free-standing (110) slab of tetragonal (P42/nmc) ZrO2 with 6 cation layers, HF adsorbed on both surfaces at 2 per 26 Å² each, indexed to lattice parameters 3.6, 3.6 and 5.2 Å | HSE06 on r2SCAN+rVV10 geometries (remark: not checked against measurements) | E_surf (mean of both faces, relative to the crystal and free HF at 0 K) -0.92 J/m² | energy with respect to the bulk monoclinic (P21/c) phase and isolated HF at 0 K -158.4 meV per cation | E(parent bulk) − E(monoclinic P21/c bulk) 95.3 meV per cation | binding energy per adsorbed HF relative to the pristine film (negative for favorable binding) -2.234 eV